Computed values

Ca-Pd-Au compound CaPd$_{3}$Au in Imma, #74, neutral interstitial gold, 30-atom cell, from the pure elements by GGA-PBEsol (remark: doubtful: the cell, or its vacuum, may be too small for this result) -> formation energy E$_{f}$ 0.68 eV